Calculated properties

SrAgAu2In in I-4m2 by r²SCAN → zz component of the Au electric-field-gradient tensor in its principal axis system -22.1 ×10²¹ V/m², Au-site field-gradient asymmetry parameter 0.43, Au NQCC (absolute value) 293 MHz, highest zero-field quadrupole resonance frequency of the Au nuclei 151 MHz
Mg₂InWO₆ in P1, triclinic by r²SCAN+U → one-dimensional r.m.s. amplitude of vibration of magnesium atoms at 0 K 0.050 Å, one-dimensional r.m.s. amplitude of vibration of indium atoms at 0 K 0.032 Å, one-dimensional r.m.s. amplitude of vibration of tungsten atoms at 0 K 0.026 Å, one-dimensional r.m.s. amplitude of vibration of oxygen atoms at 0 K 0.053 Å
YMn3Ni2 in Amm2 by r²SCAN → Bader partial charge averaged over Y sites 1.68 e, Bader partial charge averaged over Mn sites 0.05 e, Bader partial charge averaged over Ni sites -0.91 e
La2IrCu in P21/m by r²SCAN → zz component of the Ir electric-field-gradient tensor in its principal axis system 14.1 ×10²¹ V/m², Ir-site field-gradient asymmetry parameter 0.12, Ir NQCC (absolute value) 277 MHz, highest zero-field quadrupole resonance frequency of the Ir nuclei 139 MHz
Ba₈BiP₄ in C2/m, monoclinic by r²SCAN+rVV10 → single-crystal elastic constant C46 2.6 GPa
CdMnIn₄S₈ in P4̄, tetragonal by r²SCAN+rVV10 → antiferromagnetic transition temperature 12 K, min. magnon speed 0.54 km/s
BaIn₂O₄ in P2₁/c, monoclinic, Mg dopant on an In site (Mg_In), site 4e at 0.08 0.24 0.19, in the growth that favours it most by r²SCAN with HSE06 band edges (remark: further charges may be stable) → E_form (EF at midgap) 0.93 eV
La₃Ir₂Ga₃ in Cmcm, orthorhombic by r²SCAN → zz component of the Ir electric-field-gradient tensor in its principal axis system 18.1 ×10²¹ V/m², Ir-site field-gradient asymmetry parameter 0.93, Ir NQCC (absolute value) 357 MHz, highest zero-field quadrupole resonance frequency of the Ir nuclei 202 MHz
monoclinic zirconium oxide, N–Sr complex (N_O–Sr_Zr) by HSE06 (remark: N_O–Sr_Zr(+5) may not be converged) → ε(+3/+5) − Ev 0.51 eV, Ec − ε(+3/+5) 4.78 eV
platinum(IV) pyrophosphate in P2₁/c, monoclinic by r²SCAN+SOC → intrinsic carrier density at 900 K 1.7e+15 per cm³
Fe₄Ni₃ in I4/mmm, tetragonal by r²SCAN+SOC → magnetocrystalline anisotropy energy per unit volume 0.36 MJ/m³, MAE 0.026 meV per magnetic atom, anisotropy field 0.45 T, dimensionless magnetic hardness (κ) 0.34, upper limit of the energy product 561 kJ/m³
copper zinc tin sulfide in P4̄2c, tetragonal by GW (G0W0 from r²SCAN) → theoretical direct band gap 1.17 eV, theoretical Eg^SOC 1.16 eV, theoretical direct gap Eg,dir with spin-orbit coupling included 1.16 eV